Q: What does r²SCAN give for an Al-on-Pt substitution ($\mathrm{Al_{Pt}}$) in hexagonal Y$_2$PtSi$_3$ (P6/mmm, No. 191) (on 1 of 4 sublattice sites)?
A: The density of states within about 0.4 eV of the Fermi energy is 0.287 states/eV per atom.

Task: estimate the GGA-PBEsol result for Si substituting for Al in Zr5Cu2Al (C2/m) (1 in 4) (remark: doubtful: it relaxed to a cell whose proportions differ from the given one's by over 8%).
Answer: density of states within about 0.4 eV of the Fermi energy 0.844 states/eV per atom

Q: What does r²SCAN give for Rh8InGaAl6 (I4/mmm)?
A: The density of states within about 0.4 eV of the Fermi energy is 0.351 states/eV per atom and the ΔH$_{mix}$ relative to Rh$_4$GaAl$_3$ (P4/mmm) and Rh$_4$InAl$_3$ (P4/mmm) is 3.852 meV per atom.

Q: What does GGA-PBEsol give for a Ti-on-Nb substitution ($\mathrm{Ti_{Nb}}$) in tetragonal NbRu$_2$Ni (P4/mmm, No. 123) (on 1 of 8 sublattice sites)?
A: The density of states within about 0.4 eV of the Fermi energy is 0.851 states/eV per atom.

Task: estimate the GGA-PBEsol result for a Si-on-Sn substitution ($\mathrm{Si_{Sn}}$) in tetragonal ZrNbSn (I4/mmm, No. 139) (on 1 of 10 sublattice sites).
Answer: density of states within about 0.4 eV of the Fermi energy 0.582 states/eV per atom

Q: What does HSE give for the neutral H interstitial ($\mathrm{H_{i}}$) in tetragonal ScTi$_2$Al$_4$ (I4/mmm, No. 139) (28-atom supercell)?
A: The density of states within about 0.4 eV of the Fermi energy is 0.578 states/eV per atom.

Task: estimate the BEEF-vdW result for NbW3Se4Te4 (P3m1) (remark: doubtful).
Answer: density of states within about 0.4 eV of the Fermi energy 0.272 states/eV per atom

Q: What does r²SCAN give for tetragonal Rb$_5$Hg$_{19}$ (I4/m, No. 87)?
A: The density of states within about 0.4 eV of the Fermi energy is 0.353 states/eV per atom.